GdCsS2 (space group P63/mmc), neutral missing Gd atom, 32-atom cell | r²SCAN | max. atomic spin moment m_s: 7.003 Bohr magnetons
AuNiBa6(11-20) surface (space group P-31c), 7.7 Å film | HSE (remark: doubtful: it includes the strain energy of another functional's geometry) | surface energy σ: 0.41 J m-2
Ti2RuSi2 (space group P4/mbm), (100) surface, 9.2 Å film | GGA-PBEsol | surface energy σ: 2.49 J m-2
InRh2Ta2(101) surface (space group I4/mmm), 9.3 Å film | r²SCAN+SOC (remark: doubtful: it includes the strain energy of another functional's geometry) | surface energy σ: 2.36 J m-2
ordered Ge2.5Si1.5C(010) surface (space group Imm2), 3.6 Å film | HSE | calculated energy band gap: 0.00 eV
Sn3GeO5 (space group P21), neutral missing O atom (site 2 of 5), 36-atom cell, from the pure elements | r²SCAN+D3(BJ) | defect formation energy: 3.55 eV
BiZn4Sr4As3F4 (space group I4mm) | r²SCAN | mean atomic volume: 20.1 Å3/atom
CdPb4S3Se2(11-20) surface (space group R3m), 4.2 Å film | HISS | calculated energy band gap: 2.78 eV